Computed values

| Crystal | Case | Functional | Remark | Result |
|---|---|---|---|---|
| w-GaN:B with B at 12.5% of cation sites | zero external stress, single Ga₄₂B₆N₄₈ SQS cell, lowest-lying free (unconstrained) switching path found, 48-f.u. cell | LDA | not checked against measurements | energy barrier for polarization reversal 112.8 meV per formula unit |
| bare Ru(0001) | C atom (bonded to 3 H and Si; one of 3 alike) of intact adsorbed SiMe3(OEt), coverage 0.99 per nm² | RPBE ΔSCF on r²SCAN+rVV10 geometries | not checked against measurements; at best metastable, as a reacted form is lower; the hole is probably overscreened in this small cell; a charge-transfer final state, so the main line may lie higher | core-level C 1s binding-energy shift (relative to C bonded to 3 H and Si in gaseous SiMe3(OEt), after adding the adsorbate-free surface's work function) 0.21 eV |
| CH₃ adsorbed on Si(100)-(2×1) with one OH and one H per dimer, all OH on the same side of the row | coverage 0.85 per nm², reacted: CH4 (with H from the surface, unbound) | HSE06-D3//r²SCAN+rVV10 | not checked against measurements; other products may be lower | reactive adsorption energy E_ads vs. gas-phase adsorbate (more negative = stronger binding) -1.50 eV |
| ReO₂⁻ formation from gaseous ReO₂(NH₂) by electron-induced dipolar dissociation with loss of NH₂⁺ | - | PBE0-D3(BJ)//ωB97X-D3(BJ) | not checked against measurements | thermochemical threshold Eth(0 K) 13.30 eV |
| aqueous-phase Si–N bond rupture by the HF₂⁻ ion at a corner SiF-NH linkage (silicon nitride modelled as a Si₄(NH)₆ cage with H on its other corners) | 3 additional explicit water molecules, 1 M etchant, associative mechanism | ωB97M-V/SMD//B3LYP-D4 | this method missed its lab check; ωB97M-V's Si-N barriers are far below those from measured etch rates | Gibbs energy of activation at 25 °C taken as the largest increase from the reactants or any preceding minimum 36.0 kJ mol⁻¹; log₁₀(k_TST/s⁻¹) per bond (25 °C, [etchant] = 1 M) 6.5; log_10 of the per-bond second-order Eyring rate constant (M⁻¹ s⁻¹) at 25 °C in the dilute limit 6.5 |
| the aqueous cleavage of the Si-O bond of SiF3-OSiH3 (a cluster model of SiO2) by HF2⁻ | 3 further explicit waters, etchant at 1 mol/L, associative path | ωB97M-V/SMD//B3LYP-D4 | this method missed its lab check; rough, as its top isn't a saddle | contribution of the gas-phase electronic energy to Δ‡G at T = 25 °C -33.8 kJ mol⁻¹; ΔΔG‡_solv (continuum model, 25 °C) 9.2 kJ mol⁻¹; contribution of the zero-point energy change to the free energy of activation at 25 °C 4.5 kJ mol⁻¹; thermal enthalpy component of the free energy barrier at 25 °C 4.0 kJ mol⁻¹; activation entropy term −TΔS‡ at 25 °C 42.0 kJ mol⁻¹ |
| gaseous ZrCl(OEt) | name: chloro(ethoxo)zirconium | PBE0-D3(BJ)//ωB97X-D3(BJ) | not checked against measurements | vertical detachment energy (VDE) of the anion 0.93 eV |
| single gas-phase pair of neutral Na and Mg atoms | lowest-energy electronic state found | scalar-relativistic r²SCAN | - | energy separation of the two lowest-lying electronic configurations found at an internuclear distance of 0.1 Å 0.60 eV; energy separation of the two lowest-lying electronic configurations found at an internuclear distance of 0.125 Å 0.71 eV; energy separation of the two lowest-lying electronic configurations found at an internuclear distance of 0.25 Å 0.74 eV; energy separation of the two lowest-lying electronic configurations found at an internuclear distance of 0.6 Å 0.14 eV; energy separation of the two lowest-lying electronic configurations found at an internuclear distance of 0.8 Å 0.75 eV; energy separation of the two lowest-lying electronic configurations found at an internuclear distance of 0.9 Å 0.46 eV |
| monoclinic (P21/c) HfO2 with Y on 12.5% of the cation sites and compensating vacancies on 3.12% of the O sites | stress-free, one quasi-random Hf28Y4O62 cell | r²SCAN | not checked against measurements | computed electronic band gap (counting any defect levels) 4.22 eV |
| F adatom overlayer on Pt(111) | slab cell with a surface area of 1.29 nm² | rev-vdW-DF2 | - | Φ at 7.0 adsorbates per nm² 7.89 eV; average Bader charge per adsorbate at a coverage of 7.0 nm⁻² -0.51 e; Φ at 9.3 adsorbates per nm² 8.41 eV; average Bader charge per adsorbate at a coverage of 9.3 nm⁻² -0.47 e; Φ at 11.7 adsorbates per nm² 8.85 eV; average Bader charge per adsorbate at a coverage of 11.7 nm⁻² -0.44 e |
| hydroxylated α-cristobalite SiO₂(101) with 4.9 single silanols per nm² | reaction O-SiMe3* + H2O → O-H* + SiMe3(OH) (inhibitor's displacement; following O-H* + SiMe3(NMe2) → O-SiMe3* + HNMe2; the grafted Si is bonded to one O of the surface), in-plane supercell area 1.63 nm² | RPBE//r²SCAN+rVV10 | not checked against measurements | activation barrier from the adsorbed state 1.84 eV; ETS − E(separated reactants) 1.49 eV; Ea,rev (from adsorbed products) 1.79 eV |
| dissociation of V(NH₂)₃⁺ into V(NH₂)₂⁺ and NH₂ in the gas phase | - | ωB97M-V//ωB97X-D3(BJ) | not checked against measurements | dissociation energy at 0 K 3.33 eV |
| N₂H₄(ads) → NH₂NH(ads) + H(ads) on Ir(111) at a F precoverage of 13.6 nm⁻² | slab cell with a surface area of 1.03 nm² | optB88-vdW//rev-vdW-DF2 | the same calculation in rev-vdW-DF2 missed its lab check on clean surfaces' barriers; any barrier to entering the layer is left out | saddle-point energy with respect to the gaseous reactant -2.12 eV |
| interstitially incorporated N₂ molecule in amorphous indium-zinc oxide (In:Zn molar ratio of 5:1) | at a site beside a void where it rests at charge 0 as an N2 molecule, with N bonded to In at 2.63 Å, and N bonded to In at 2.62 Å, Fermi level at the conduction band minimum, against N2 gas | HSE06 (relaxed in HSE06) | a learned potential made the glass; not checked against measurements; without dispersion; one site in one model | formation energy at charge 0 1.89 eV |
| clean CoSi₂(111) surface with Si–Co–Si trilayer termination | surface Si atom (bonded to 3 Co and 3 Si, and to Cl of the adsorbate; level with the adsorbate-free surface's top heavy atom) beside reacted SiHCl3 (split into Cl2Si (on Co and Si), H (on Si) and Cl (on Co and Si)), adsorbed at an areal density of 0.91/nm² | PBEsol ΔSCF on r²SCAN+rVV10 geometries | its lab check passed, but had no case like this; other products may be lower | EB(Si 2p3/2) (EF = 0, calibrated to one experimental line) 99.81 eV; Si 2p3/2 chemical shift referenced to the substrate's own Si 2p3/2 line 0.23 eV |
| N_Se + V_Se (same atomic plane) in a free-standing 2H-MoSe₂ ML | - | HSE06 | such sites, shapes and spins missed their lab check | nearest-neighbor N–Mo distance in charge state -1 1.93 Å; Bader charge on N (q = -1) -1.21 e; nearest-neighbor N–Mo distance in charge state -2 1.98 Å; Bader charge on N (q = -2) -1.22 e |